Simulation summary

The neutral selenium vacancy (site 2 of 3) in trigonal Pt2Se3Te (#164) (36-atom cell, μi = μi(pure element)) was studied in PBE+D3(BJ), where its E_form equals 2.08 eV.
Within WC, the neutral sulfur self-interstitial in trigonal CdHgS2 (#156) (36-atom cell, μi = μi(pure element)) is found to have an E_form of 1.12 eV.
Within PET-OMat-S (machine-learned potential), a neutral interstitial boron atom in tetragonal NaGa4 (#139) (gallium-rich, 25 atoms/cell) is found to have an E_form of 2.25 eV.
The neutral boron vacancy in monoclinic Na3BN2 (#14) (24-atom cell, μi = μi(pure element)) was studied in MACE-MPA-0+D3(BJ) (machine-learned potential), where its E_form equals 4.47 eV.
A neutral Sb-on-As antisite in In3AsSb2 (Cm) (30-atom cell, from the pure elements) was studied in r2SCAN meta-GGA, where its E_form equals 0.30 eV.
The neutral chlorine vacancy in rhombohedral chromium(III) chloride (#148) (chlorine-rich, 32 atoms/cell) was studied in MACE-MPA-0 (machine-learned potential) (remark: doubtful: it includes the strain energy of another functional's geometry), where its E_form equals 2.36 eV.
Neutral tellurium on the platinum site in rhombohedral PtTe (#166) (platinum-rich, 28 atoms/cell) was studied in DFT (PBE) (remark: doubtful: it includes the strain energy of another functional's geometry), where its E_form equals 1.76 eV.
The neutral germanium vacancy in orthorhombic GeSi5 (#44) (silicon-rich, 30 atoms/cell) was studied in PET-MAD-S 1.6 (machine-learned potential), where its E_form equals 4.02 eV.
Within r2SCAN meta-GGA, a neutral H interstitial in InGaO3 (R3c) (40-atom cell, from the pure elements) is found to have an E_form of 1.69 eV.
Neutral magnesium on the silicon site in rhombohedral MgSiO3 (magnesium metasilicate) (#155) (40-atom cell, μi = μi(pure element)) was studied in DFT (PBEsol) (remark: doubtful: it includes the strain energy of another functional's geometry), where its E_form equals 4.32 eV.
Neutral silicon on the nitrogen site in willemite-II silicon nitride (#220) (silicon-rich, 28 atoms/cell) was studied in MACE-MPA-0 (machine-learned potential), where its E_form equals 4.66 eV.
Within DFT (PBE), neutral silicon on the carbon site in tetragonal CSi3 (#115) (carbon-rich, 32 atoms/cell) is found to have an E_form of -0.92 eV.
Within TPSS, a neutral antimony vacancy in rhombohedral antimony (#166) (32-atom cell, μi = μi(pure element)) (remark: doubtful: it includes the strain energy of another functional's geometry) is found to have an E_form of 1.23 eV. When Sb (rhombohedral, R-3m) is measured, the vacancy formation energy is 1.4 eV.
Neutral carbon on the boron site in hexagonal MgBC (#187) (36-atom cell, μi = μi(pure element)) was studied in DFT (PBEsol), where its E_form equals 2.29 eV.
Within PBEsol+D3, neutral indium on the antimony site (next to 4 In) in monoclinic In3Ga2As3Sb2 (#8) (30-atom cell, μi = μi(pure element)) (remark: doubtful: it includes the strain energy of another functional's geometry) is found to have an E_form of 1.00 eV.
The neutral nitrogen vacancy (next to 1 Ge, 1 Si and 2 Sn) in orthorhombic Sn3GeSi2N8 (#44) (28-atom cell, μi = μi(pure element)) was studied in PBE+D3 (remark: doubtful: it includes the strain energy of another functional's geometry), where its E_form equals 1.71 eV.
A neutral Al vacancy (site 5 of 5) in Al5PAs4 (R3m) (30-atom cell, from the pure elements) was studied in DFT (PBEsol) (remark: doubtful: it includes the strain energy of another functional's geometry), where its E_form equals 4.29 eV.
The neutral germanium vacancy (site 5 of 5) in trigonal Sn2Ge5Si (#156) (-2.4% biaxial (0001) strain, 32-atom supercell, elemental reference states) was studied in DFT (PBE) (remark: doubtful), where its E_form equals 0.45 eV.
Within PET-MAD-S 1.6 (machine-learned potential), a neutral tin vacancy (site 1 of 2) in hexagonal Sn (tin) (#194) (32-atom cell, μi = μi(pure element)) is found to have an E_form of 2.03 eV.
Within SevenNet-0 (machine-learned potential), a neutral interstitial copper atom in tetragonal ThOS (thorium oxysulfide) (#129) (24-atom cell, μi = μi(pure element)) is found to have an E_form of 1.02 eV.
A neutral Ti vacancy in TiTaCN (R3m) (28-atom cell, from the pure elements) was studied in RPBE (remark: doubtful: it includes the strain energy of another functional's geometry), where its E_form equals 3.42 eV.
The neutral nitrogen vacancy in hexagonal Nb3CN2 (#187) (24-atom cell, μi = μi(pure element)) was studied in rev-vdW-DF2 (remark: doubtful: it includes the strain energy of another functional's geometry), where its E_form equals 4.21 eV.
The neutral germanium self-interstitial in rhombohedral Mg2TiGeO6 (#146) (40-atom cell, μi = μi(pure element)) was studied in DFT-LDA (remark: doubtful: it includes the strain energy of another functional's geometry), where its E_form equals 4.62 eV.
Within DFT-LDA, a neutral N-on-Ga antisite in InGaN2 (P-4m2) (32-atom cell, from the pure elements) (remark: doubtful: it includes the strain energy of another functional's geometry) is found to have an E_form of 6.42 eV.